HSE06 run on MgSc3Ni2 [P4/mmm], Ca_Mg, x_Ca = 11.1% finished: DOS near EF (about ±0.4 eV) = 0.504 states/eV per atom
r2SCAN run on ZnGa4As4S [R3m], (11-20) slab, 4.0 Å thin film finished: surface formation energy = 0.53 J m⁻²
PBEsol run on AuInSb [F-43m], (110) slab, 11.8 Å thin film finished: surface formation energy = 0.47 J m⁻²
BEEF-vdW run on Cs4RuO4 [I4/m], (001) slab, 11.8 Å thin film (remark: not the ground state) finished: ionisation energy = 2.08 eV
PBEsol run on Hf3Rh2NiInAl2 [Cm] finished: DOS near EF (about ±0.4 eV) = 0.488 states/eV per atom
r2SCAN run on Ir2CoZn, (110) film, about 8 Å thick finished: magnetization M = 0.57 Bohr magnetons per atom
HSE06 run on LiMgCl2Br [P21/m], (100) slab, 12.5 Å thin film finished: theoretical bandgap = 5.92 eV
sX-LDA run on Hg2AlIn7Sb8Te2 [Pm] (remark: doubtful: the gap is so narrow that the bands may be crossed or inverted) finished: theoretical bandgap = 0.04 eV